Simulation summary

GGA-PBEsol run on 4H-SiC [P63mc], Re incorporated on the Si sublattice (Re_{Si}) (site 1 of 2), 1 in 16 (remark: doubtful) finished: substitution energy = 4.95 eV
r2SCAN+rVV10 run on O1-NiO2 [P-3m1], Co incorporated on the Ni sublattice (Co_{Ni}), 1 in 9 finished: substitution energy = -0.40 eV
r²SCAN run on Pb3O4 [Pbam], Cu substituting for Pb (site 2 of 2), 1 in 12 finished: substitution energy = 1.67 eV
r²SCAN run on chalcostibite CuSbS2 [Pnma], Au incorporated on the Cu sublattice (Au_{Cu}), 1 in 8 finished: substitution energy = 1.08 eV
r²SCAN run on Pt5Zn2Al [Pbam], Pd substituting for Pt (next to 1 Al, 7 Pt and 4 Zn), 1 in 20 finished: substitution energy = -0.05 eV
r2SCAN+SOC run on Ge7S2Se4Te [R3m], Cl incorporated on the Te sublattice (Cl_{Te}), 1 in 4 (remark: doubtful: it includes the strain energy of another functional's geometry) finished: substitution energy = -0.07 eV
GGA-PBEsol run on Heusler GaMnCo2, Fe incorporated on the Co sublattice (Fe_{Co}), 1 in 16 (remark: doubtful) finished: substitution energy = 0.33 eV
HSE06 run on Ni3Co2Mo2Si8 [R3m], As incorporated on the Si sublattice (As_{Si}) (site 6 of 8), 1 in 24 finished: substitution energy = 0.19 eV
r2SCAN+rVV10+SOC run on CoNi3Cu2Al6 [Amm2], Si substituting for Al (next to 6 Al, 2 Cu and 6 Ni), 1 in 12 (remark: doubtful: it includes the strain energy of another functional's geometry) finished: substitution energy = 0.54 eV
GGA-PBEsol run on M'-type TaYO4, Sn incorporated on the Ta sublattice (Sn_{Ta}), 1 in 4 finished: substitution energy = 6.79 eV
HSE06 run on Cu2Li2TeO6 [C2/m], Na incorporated on the Li sublattice (Na_{Li}), 1 in 8 finished: substitution energy = 0.57 eV
HSE06+D3(BJ) run on SnZrHf2Se8 [P3m1], Bi incorporated on the Sn sublattice (Bi_{Sn}), 1 in 4 (remark: doubtful: it includes the strain energy of another functional's geometry) finished: substitution energy = 1.28 eV
BLYP run on ramsdellite-type TiO2, Se incorporated on the O sublattice (Se_{O}) (site 1 of 2), 1 in 16 (remark: doubtful: it includes the strain energy of another functional's geometry) finished: substitution energy = 4.61 eV
mBEEF run on A15 Nb3Si, Mg incorporated on the Si sublattice (Mg_{Si}), 1 in 8 (remark: doubtful: it includes the strain energy of another functional's geometry) finished: substitution energy = 2.38 eV
LDA run on Cu2ZnSiS4 [Pc], Sb substituting for Si, 1 in 4 (remark: doubtful: it includes the strain energy of another functional's geometry) finished: substitution energy = 2.79 eV
GGA-PBEsol run on ZnCu2SiS2Te2 [Fmm2], Se incorporated on the S sublattice (Se_{S}), 1 in 8 finished: substitution energy = 0.28 eV
r²SCAN run on AlAuTi [F-43m], Sc incorporated on the Ti sublattice (Sc_{Ti}), 1 in 8 finished: substitution energy = -0.29 eV
PET-OMat-S+D3(BJ) (machine-learned potential) run on CrVO4-type InPO4 [Cmcm], Si substituting for In, 1 in 6 finished: substitution energy = -0.23 eV
r2SCAN+D3(BJ)-ATM run on CaZrSi2O7 [C2], Bi substituting for Si, 1 in 6 finished: substitution energy = 7.96 eV
HSE06 run on Mo3Ta4 [R3m], Nb incorporated on the Mo sublattice (Nb_{Mo}) (next to 1 Mo and 7 Ta), 1 in 12 (remark: doubtful: it includes the strain energy of another functional's geometry) finished: substitution energy = 0.43 eV
r2SCAN+rVV10 run on MoW2NbS8 [P1], Cr incorporated on the W sublattice (Cr_{W}) (site 1 of 2), 1 in 6 finished: substitution energy = 0.90 eV
PET-OMat-S (machine-learned potential) run on Ni3Pt2 [I4/mmm], Ga incorporated on the Pt sublattice (Ga_{Pt}), 1 in 10 finished: substitution energy = -1.18 eV
r2SCAN+D3(BJ)-ATM run on stannite Cu2HgSiTe4 [I-42m], Ru substituting for Hg, 1 in 4 finished: substitution energy = 1.72 eV
HSE06 run on Al4AgPt3Sr2 [P-4m2], Ca incorporated on the Sr sublattice (Ca_{Sr}), 1 in 8 finished: substitution energy = -0.15 eV
HSE06 run on CdCN2 [R-3m], Ge incorporated on the Cd sublattice (Ge_{Cd}), 1 in 16 finished: substitution energy = 1.44 eV
AM05 run on AuSrBa2 [P4/mmm], La incorporated on the Ba sublattice (La_{Ba}), 1 in 16 (remark: doubtful: it includes the strain energy of another functional's geometry) finished: substitution energy = 0.22 eV
r²SCAN run on stannite CdCu2GeSe4, Na incorporated on the Cd sublattice (Na_{Cd}), 1 in 4 finished: substitution energy = -0.37 eV
HSE06 run on InPt4Eu [F-43m], Sr incorporated on the Eu sublattice (Sr_{Eu}), 1 in 4 (remark: doubtful: it includes the strain energy of another functional's geometry) finished: substitution energy = 0.29 eV
PET-OMAD-S (machine-learned potential) run on RuTi2 [I4/mmm], Mo incorporated on the Ti sublattice (Mo_{Ti}), 1 in 18 finished: substitution energy = 0.39 eV
HSE06 run on Al5Ni2Nb [C2/m], Fe incorporated on the Ni sublattice (Fe_{Ni}), 1 in 8 (remark: doubtful) finished: substitution energy = 1.72 eV
GGA-PBEsol run on Ge2Si3C3 [Pm], B incorporated on the C sublattice (B_{C}) (site 1 of 3), 1 in 12 finished: substitution energy = -0.67 eV
r²SCAN run on Tl3PO4 [P63], Si incorporated on the P sublattice (Si_{P}), 1 in 4 finished: substitution energy = 1.05 eV